compound & case & theory & remark & result \\
\hline
the aqueous cleavage of the Si-O bond of Si(OSiH3)F2-OSiH3 (a cluster model of SiO2) by water & 4 further explicit waters, in pure water, associative path & r²SCAN-D4/SMD//B3LYP-D4 & this method missed its lab check & Gibbs energy of the third intermediate relative to the separated reactants (adduct, 25 °C) 38.9 kJ/mol; Gibbs energy of the fourth transition state relative to the separated reactants (Si-O breaks, 25 °C) 41.5 kJ/mol; Gibbs energy of the product complex relative to the separated reactants (25 °C) 24.7 kJ/mol \\
rupture of the Si–N bond of Si(NHSiH$_3$)$_2$(NH$_2$)-NHSiH$_3$ (a molecular model of silicon nitride) by the HF$_2$⁻ anion together with the NH$_4$⁺ cation in water & 3 more waters included explicitly, 1 mol dm⁻³ etchant with its components already associated, proceeds associatively & ωB97M-V/SMD//B3LYP-D4 & this method missed its lab check & Gibbs energy of the third intermediate relative to the separated reactants (adduct, 25 °C) -3.7 kJ/mol; Gibbs energy of the fourth transition state relative to the separated reactants (Si-N breaks, 25 °C) 4.6 kJ/mol; Gibbs energy of the product complex relative to the separated reactants (25 °C) -48.8 kJ/mol \\
H$_3$PO$_4$-mediated Si–N bond cleavage in the SiF$_3$-NHSiH$_3$ cluster model of SiN_x in water & microsolvated with 1 extra H2O, 1 mol·L⁻¹ etchant, associative (via adduct) & DLPNO-CCSD(T)/CBS//B3LYP-D4 plus ωB97M-V/SMD solvation & this method missed its lab check & Gibbs energy of the third intermediate relative to the separated reactants (adduct, 25 °C) -19.2 kJ/mol; Gibbs energy of the fourth transition state relative to the separated reactants (Si-N breaks and 2 H transfers, 25 °C) 30.4 kJ/mol; Gibbs energy of the product complex relative to the separated reactants (25 °C) -43.9 kJ/mol \\
aqueous hydrolytic cleavage of Si-N in SiF$_2$-NH within the SiF$_2$NH(SiH$_2$NH)$_3$ ring, a model for silicon nitride & microsolvated by 3 additional waters, in pure water, associative channel & ωB97M-V/C-PCM//B3LYP-D4 & this method missed its lab check & Gibbs energy of the third intermediate relative to the separated reactants (adduct, 25 °C) 10.6 kJ/mol; Gibbs energy of the fourth transition state relative to the separated reactants (Si-N breaks, 25 °C) 21.6 kJ/mol; Gibbs energy of the product complex relative to the separated reactants (25 °C) -12.1 kJ/mol \\
HF$_2$⁻-mediated Si–N bond breaking in the Si(NHSiH$_3$)$_2$(NH$_2$)-NHSiH$_3$ cluster model of silicon nitride in water & 3 extra explicit H2O, [etchant] = 1 M, associative pathway & ωB97M-V/SMD//B3LYP-D4 & this method missed its lab check & Gibbs energy of the third intermediate relative to the separated reactants (adduct, 25 °C) 45.0 kJ/mol; Gibbs energy of the fourth intermediate relative to the separated reactants (adduct, 25 °C) 10.2 kJ/mol \\
aqueous-phase reaction of H$_2$O$_2$ with the zirconium silicate model cluster Zr(OSiH$_3$)$_2$(OH)–OSiH$_3$ that breaks the Zr–O bond but preserves the O–O bond & 3 additional explicit H₂O, etchant at 1 mol L⁻¹, path starting with binding of the new group at the metal center & PBE0-D3(BJ)/SMD//B3LYP-D4 & this method missed its lab check; includes the metal's uptake of water; the metal may hold too few waters; forms with a further bridge, which can be much lower, were left out & Gibbs energy of the third intermediate relative to the separated reactants (with the bond whole and a new group other than water on the metal, 25 °C) -5.4 kJ/mol; Gibbs energy of the fourth transition state relative to the separated reactants (Zr-O breaks, 25 °C) 14.6 kJ/mol; Gibbs energy of the product complex relative to the separated reactants (25 °C) -1.5 kJ/mol \\
aqueous reaction of HF with B(OH)$_2$-OSi(OH)$_3$ (a model cluster for borosilicate glass) that breaks the B–O bond & microsolvated with 1 extra H2O, 1 mol·L⁻¹ etchant, associative (via adduct) & ωB97M-V/C-PCM//B3LYP-D4 & this method missed its lab check & Gibbs energy of the third intermediate relative to the separated reactants (adduct, 25 °C) 41.8 kJ/mol; Gibbs energy of the product complex relative to the separated reactants (25 °C) 12.7 kJ/mol \\
cleavage of the Si–O bond by aqueous OH⁻ in the SiF$_3$-OSi(OH)$_3$ cluster model of SiO$_2$ & 6 extra explicit H2O, [etchant] = 1 M, associative pathway & ωB97M-V/C-PCM//B3LYP-D4 & this method missed its lab check & Gibbs energy of the third intermediate relative to the separated reactants (adduct, 25 °C) -67.7 kJ/mol; Gibbs energy of the fourth intermediate relative to the separated reactants (adduct, 25 °C) -24.1 kJ/mol; Gibbs energy of the fifth intermediate relative to the separated reactants (adduct, 25 °C) -47.8 kJ/mol; Gibbs energy of the product complex relative to the separated reactants (25 °C) -75.1 kJ/mol \\
Si-O bond scission in SiF$_3$-OGa(OH)$_2$(H$_2$O) (Ga silicate cluster model) by aqueous F⁻ & 3 extra explicit H2O, [etchant] = 1 M, associative pathway & ωB97M-V/SMD//B3LYP-D4 & this method missed its lab check; includes the metal's uptake of water; the metal may hold too few waters; forms with a further bridge, which can be much lower, were left out & Gibbs energy of the third intermediate relative to the separated reactants (adduct, 25 °C) -38.1 kJ/mol; Gibbs energy of the fourth transition state relative to the separated reactants (H transfer, 25 °C) -26.7 kJ/mol; Gibbs energy of the fourth intermediate relative to the separated reactants (adduct, 25 °C) -28.6 kJ/mol; Gibbs energy of the fifth transition state relative to the separated reactants (Si-O breaks, 25 °C) -6.3 kJ/mol; Gibbs energy of the product complex relative to the separated reactants (25 °C) -20.9 kJ/mol \\
aqueous-phase reaction of H$_2$O$_2$ with the gallium silicate model cluster Ga(OH)$_2$(H$_2$O)–OSi(OH)$_3$ that breaks the Ga–O bond but preserves the O–O bond & 3 additional explicit H₂O, etchant at 1 mol L⁻¹, path starting with binding of the new group at the metal center & LC-ωPBE-D3(BJ)/SMD//B3LYP-D4 & this method missed its lab check; includes the metal's uptake of water; the metal may hold too few waters; forms with a further bridge, which can be much lower, were left out & Gibbs energy of the third intermediate relative to the separated reactants (with the bond whole and a new group other than water on the metal, 25 °C) 26.7 kJ/mol; Gibbs energy of the fourth transition state relative to the separated reactants (Ga-O breaks, 25 °C) 45.7 kJ/mol; Gibbs energy of the product complex relative to the separated reactants (25 °C) 16.2 kJ/mol \\
aqueous Ti-O scission with H$_2$O$_2$ as the etching species (no O-O cleavage, Ti(OH)$_3$-OTi(OH)$_3$ cluster for TiO$_2$) & 3 additional explicit H₂O, etchant at 1 mol L⁻¹, path starting with binding of the new group at the metal center & LC-ωPBE-D3(BJ)/SMD//B3LYP-D4 & this method missed its lab check; includes the metal's uptake of water; the metal may hold too few waters; forms with a further bridge, which can be much lower, were left out & Gibbs energy of the third intermediate relative to the separated reactants (with the bond whole and a new group other than water on the metal, 25 °C) -27.8 kJ/mol; Gibbs energy of the fourth transition state relative to the separated reactants (Ti-O breaks, 25 °C) 15.8 kJ/mol \\
HF-mediated Si–N bond cleavage in the Si(NH$_2$)$_2$(OH)-NHSiH$_3$ cluster model of SiN_x in water & 4 extra explicit H2O, [etchant] = 1 M, associative pathway & ωB97M-V/C-PCM//B3LYP-D4 & this method missed its lab check & Gibbs energy of the third intermediate relative to the separated reactants (adduct, 25 °C) -3.3 kJ/mol; Gibbs energy of the fourth transition state relative to the separated reactants (Si-N breaks, 25 °C) 3.5 kJ/mol; Gibbs energy of the product complex relative to the separated reactants (25 °C) -51.8 kJ/mol \\
Si–O bond cleavage in SiF$_3$-OHf(OH)$_3$ (hafnium silicate cluster model) by HF in aqueous solution & 3 extra explicit H2O, [etchant] = 1 M, associative pathway & ωB97M-V/SMD//B3LYP-D4 & this method missed its lab check; includes the metal's uptake of water; the metal may hold too few waters; forms with a further bridge, which can be much lower, were left out & Gibbs energy of the third intermediate relative to the separated reactants (adduct, 25 °C) -64.6 kJ/mol; Gibbs energy of the fourth intermediate relative to the separated reactants (adduct, 25 °C) -63.0 kJ/mol; Gibbs energy of the fifth transition state relative to the separated reactants (Si-O breaks, 25 °C) -39.2 kJ/mol; Gibbs energy of the product complex relative to the separated reactants (25 °C) -58.6 kJ/mol \\
the aqueous cleavage of the Si-O bond of SiF3-OTi(OH)3 (a cluster model of a silicate of Ti) by F⁻ & 3 further explicit waters, etchant at 1 mol/L, associative path & r²SCAN-D4/SMD//B3LYP-D4 & this method missed its lab check; includes the metal's uptake of water; the metal may hold too few waters; forms with a further bridge, which can be much lower, were left out & Gibbs energy of the third intermediate relative to the separated reactants (adduct, 25 °C) -21.6 kJ/mol; Gibbs energy of the fourth transition state relative to the separated reactants (Si-O breaks, 25 °C) 21.3 kJ/mol; Gibbs energy of the product complex relative to the separated reactants (25 °C) -12.3 kJ/mol \\
the aqueous cleavage of the Si-O bond of SiF3-OSi(OH)3 (a cluster model of SiO2) by HF2⁻ & 1 further explicit water, etchant at 1 mol/L, associative path & r²SCAN-D4/SMD//B3LYP-D4 & this method missed its lab check; with so few waters the separated reactants lie too high, so the etchant seems too reactive & Gibbs energy of the third intermediate relative to the separated reactants (adduct, 25 °C) -47.2 kJ/mol; Gibbs energy of the fourth transition state relative to the separated reactants (Si-O breaks, 25 °C) -32.7 kJ/mol; Gibbs energy of the product complex relative to the separated reactants (25 °C) -52.2 kJ/mol \\
H$_3$PO$_4$-mediated Sn–O bond scission in the SnO$_2$ model cluster Sn(OH)$_3$-OSn(OH)$_3$ in water & no explicit water beyond the model, etchant concentration 1 mol·L⁻¹, initial binding of the new group at the metal & ωB97M-V/C-PCM//B3LYP-D4 & this method missed its lab check; includes the metal's uptake of water; the metal may hold too few waters; forms with a further bridge, which can be much lower, were left out & Gibbs energy of the third intermediate relative to the separated reactants (with the bond whole and a new group other than water on the metal, 25 °C) -20.1 kJ/mol; Gibbs energy of the product complex relative to the separated reactants (25 °C) 16.2 kJ/mol \\
cleavage of the Si–O bond by aqueous H$_2$F$_3$⁻ in the Si(OSiH$_3$)F$_2$-OSiH$_3$ cluster model of SiO$_2$ & 3 extra explicit H2O, [etchant] = 1 M, associative pathway & LC-ωPBE-D3(BJ)/SMD//B3LYP-D4 & this method missed its lab check & Gibbs energy of the third intermediate relative to the separated reactants (adduct, 25 °C) 6.3 kJ/mol \\